| crystal | space group | system | theory | remark | D(E) averaged from about 0.2 eV below to about 0.2 eV above E_F [states/eV per atom] |
|---|---|---|---|---|---|
| TaSnTe4 | P2/m, monoclinic | nanosheet, number of layers: 2 | revPBE | doubtful: the k-mesh, or the interpolation on it, may be too coarse | 0.298 |